Simulation summary

- NbVSi (space group P4/nmm): GGA-PBEsol lowest optical phonon frequency at Γ (imaginary shown as negative) 146.1 1/cm, basal-plane resistivity due to electron-phonon scattering at 300 K 22.35 μΩ-cm, ρc (phonon-limited, 300 K) 22.47 μΩ-cm, EPC constant λ 0.362, average distance an electron travels between collisions at 300 K 6.231 nm
- monoclinic Mg2Zn2SeTe3 (space group Cm): r²SCAN (remark: without LO-TO splitting) maximum zone-center phonon frequency (no LO-TO splitting) 294 1/cm
- orthorhombic Ga5AlAs4Sb2 (space group Pmm2): GGA-PBEsol G_VRH 37.40 GPa, Young's modulus (Voigt–Reuss–Hill average) 93.45 GPa, Poisson's ratio (Voigt–Reuss–Hill average) 0.249, Vickers hardness (empirical model) 5.648 GPa, polycrystalline longitudinal sound velocity 4.652 km/s, transverse sound velocity vt of the polycrystalline aggregate 2.688 km/s
- Co2NiAl3 (space group C2/m), -4.5% biaxial strain in the (001) plane, other dimensions held: HSE06 (remark: without LO-TO splitting) maximum zone-center phonon frequency (no LO-TO splitting) 487 1/cm
- tetragonal Mg2LaY3 (space group P4/mmm): GGA-PBEsol DOS within ~0.4 eV of EF 1.203 states/eV per atom, maximum phonon frequency at Γ (simulation cell) 225.3 1/cm, energy relative to the composition-weighted average of MgLa2 and MgY2 in their P4/mmm forms -1.640 meV per atom
- PdAu2InSb (space group P3m1), on the lattice of PdNi2InSb: GGA-PBEsol DOS within ~0.2 eV of EF 0.256 states/eV per atom
- tetragonal MgTi2Ir3 (space group P4/mmm): PBEsol+DMFT max. long-lived d moment (PM state) 0.078 μ_B, largest instantaneous d-electron local moment 1.551 μ_B, effective mass enhancement 1.078
- tetragonal B2PAs (space group P-4m2), -0.75% biaxial strain in the (100) plane: r²SCAN calculated minimum direct band gap 1.384 eV